Simulation summary

r²SCAN predicts that Mg on Si's site in diamond cubic Si (Fd-3m) (net spin 2 μB at charge 0 and 1 μB at charge -1) (remark: the spin is unsure; this method missed its lab check) has a (0/1-) defect level above the top of the valence band of 0.33 eV and a (0/1-) defect level below the bottom of the conduction band of 0.45 eV.
r²SCAN gives an O atom (bonded to 1 In, 1 Ga and 1 Zn; 2.62 Å from the defect) at an O vacancy (charge 0; the missing O was bonded to 1 In, 1 Ga and 1 Zn; nearest metals In at 1.5 Å, Zn at 1.7 Å, Ga at 2.7 Å, Zn at 2.9 Å and Zn at 3.5 Å) in reduced-density amorphous InGaZnO4 (ρ = 4.75 g cm⁻³) (remark: not checked against measurements; a learned potential made the glass; includes a lasting rearrangement of the glass; with the core hole its sign may differ) an O 1s binding energy shift without final-state effects, relative to the O average in the defect-free film of 0.01 eV and an initial-state contribution to the O 1s binding energy shift, referenced to the same atom with no defect present of -0.24 eV.
ωB97M-V//r2SCAN+rVV10 gives the reaction N-H* + HfCl4 → N-HfCl3* + HCl at a full inhibitor layer of butyltrihydroxysilane (bound by Si(nBu)(OH)3 + NH2* → SiC4H11O3* + NH3; 3.4 per nm²), less one molecule per cell, on a-Si3N4 surface bearing 4.3 NH2 groups and 4.3 NH groups per nm² (1.16 nm² periodic slab model) (remark: not checked against measurements; its edge-sharing tetrahedra may be unusually reactive; one patch of a glass that a learned potential made; the reference layer relaxed to a lower form; the separated products may be too high; the slab has a lower form) a ΔE_rxn (separated reactants → separated products) of 0.43 eV.
r2SCAN+rVV10 predicts that the etch step *RuO + *Cl → RuOCl(g) (the Ru is an adatom, and takes Cl from the terrace) on Ru(0001) with 4.0 Cl/nm² on the terrace (in-plane supercell area: 1.01 nm2) (remark: a structure isn't fully relaxed; the open-shell product is less sure) has a ZPVE correction to the reaction energy to the isolated products of -0.04 eV.